[transition-state theory on r²SCAN+rVV10] clean W(110), reaction Hf(MeCp)2Me(OMe) → C14H19HfO* + H* (by C-H scission; Hf(MeCp)2Me(OMe) = methoxo(methyl)bis(methylcyclopentadienyl)hafnium), 1.13 nm² slab cell, gas phase at 10 Pa (remark: this method missed its lab check on sticking probabilities; crowded by its periodic images; with estimated vibrations): log10(k_rev/s⁻¹) at 250 °C = 3.1, log10 of the reactive sticking probability at 250 °C = 0.0
[RPBE//rev-vdW-DF2] reaction Ti(NH3)(Cp)* → Ti(NH2)(Cp)* + H* on N/Ti-terminated TiN(100) (remark: this method puts whole depositions too far uphill): reaction energy with each species adsorbed separately = -0.74 eV
[r²SCAN+rVV10//rev-vdW-DF2] Si2H6 on Mo(321) (remark: the same calculation in rev-vdW-DF2 missed its lab check on binding energies; some starts fell apart, so it may be short-lived): ΔG of adsorption at 200 °C and a pressure of 10 Pa, harmonic adsorbate model = -2.00 eV, ΔG of adsorption at 300 °C and a pressure of 10 Pa, harmonic adsorbate model = -1.75 eV, ΔG of adsorption at 400 °C and a pressure of 10 Pa, harmonic adsorbate model = -1.50 eV
[r²SCAN+rVV10] a-SiOCN (11 at.% H, Si40O40N18C10H14 supercell), one Kr atom, one cell's bottleneck, 11 Si/2 C/2 N/7 O ring, center 2.29 Å from nearest pristine-glass atom, min. contact 2.47 Å (Kr–H) (remark: not checked against measurements; the glass is a bond-switching model): Ea for permeation (highest transition state on the easiest route through the glass vs. the free gas) = 0.54 eV, Ea for diffusion (highest transition state on the easiest route through the glass vs. the most stable site) = 0.86 eV, zero-point vibrational energy correction to the permeation barrier height = 0.02 eV
[r²SCAN] monoclinic YAl3N4 [#8], Al-site In (In_Al), ordered-alloy cell, site 2a, N coordination number 4, mean interatomic distance to these N atoms 1.96 Å (remark: this charge state isn't settled): net atomic charge of In from Bader analysis, defect charge state +1 = 1.50 e
[HISS] low quartz (silica), Si-site Sn next to the O vacancy (Sn_Si–V_O), spin state with total moment 0 μB for defect charge +2 and 1 μB for defect charge +1 (remark: it has rearranged away from the named sites; one charge is never the lowest (negative U); an unsure charge correction; one vibration describes it poorly; such values missed their lab check): electron–phonon coupling strength (Huang–Rhys factor) in charge state +2, from the geometry of charge state +1 = 92, energy of the effective phonon mode at charge +2, 1D configuration coordinate for the +2/+1 transition = 21 meV, electron–phonon coupling strength (Huang–Rhys factor) in charge state +1, from the geometry of charge state +2 = 130, energy of the effective phonon mode at charge +1, 1D configuration coordinate for the +2/+1 transition = 23 meV
[transition-state theory on optB88-vdW//r²SCAN+rVV10] clean Cu(111), reaction [C6H13S]* + Ru(tmm)(CO)3 → [C6H13S]Ru(tmm)(CO)2* + CO (Ru(tmm)(CO)3 = tricarbonyl(trimethylenemethane)ruthenium) at a full inhibitor layer of hexanethiol (bound by HexSH → C6H13S* + ½ H2; 6.1 per nm²), less one molecule per cell,, 1.48 nm² slab cell, gas phase at 10 Pa (remark: not checked against measurements; a structure isn't fully relaxed; from a constrained structure, not a true saddle; with estimated vibrations): Arrhenius activation energy Ea with the adsorbed state as initial state, T = 250 °C = 3.45 eV, log k (base 10, k in s⁻¹) for the surface reaction from the adsorbed state at 250 °C = -20.2, log10 of the reactive sticking probability at 250 °C = -31.7
[ωB97M-V//r²SCAN+rVV10] Ta(NtBu)(NEt2)3 adsorbed on Si0.5Ge0.5(100)-(2×1), with one H on each dimer atom, molecular adsorbate, areal density 0.41 nm⁻² (remark: not checked against measurements; one random arrangement of the alloy): adsorption energy (negative if bound) = -1.00 eV
[HSE06 (relaxed in HSE06)] peroxide defect (q = +2) formed by hole self-trapping in amorphous In-Ga oxide with In:Ga = 2:1, on atoms at most a few Å from an O site at the VB maximum, starting bond distances to Ga/Ga/In = 1.86/1.87/2.15 Å, EC − EF = 0, ref. perfect film (remark: a learned potential made the glass; not checked against measurements, and a related check on crystals missed; one site in one model): E_form, charge state +2 = 2.72 eV
[CCSD(T) with measured sublimation enthalpies] reaction Ru(PhEt)(chd)(g) + 11 O2(g) → Ru(s) + C6H6(g) + 8 CO2(g) + 6 H2O(g), PhEt: ethylbenzene, chd: 1,3-cyclohexadiene: ΔrH(298 K) = -49.11 eV
[HSE06] wurtzite cadmium sulfide [#186], Cd-site Sb (Sb_Cd) (remark: a charge may not be stable): (3+/2+) CTL above the VBM = 0.28 eV, (3+/2+) CTL below the CBM = 1.94 eV, (2+/+) CTL above the VBM = 0.45 eV, (2+/+) CTL below the CBM = 1.78 eV
[HSE06] Ge (germanium), divacancy (V_Ge–V_Ge), at the measured lattice, charge -1, spin 1/2, about Cs symmetry, nucleus: Ge with 4 Ge at 2.45 to 2.50 Å, 4.48 Å from the atom with the most spin, mean of 2 alike (remark: this charge is never the stable one; may be spin-contaminated): ∫(ρ↑ − ρ↓) dV over the atom's Voronoi cell = 0.042 electrons, net s-electron spin within the atom's projector augmented-wave sphere = 0.004 electrons, spin-up minus spin-down p occupation in the atom's PAW sphere = 0.019 electrons, integrated d spin density inside the atomic PAW sphere = 0.001 electrons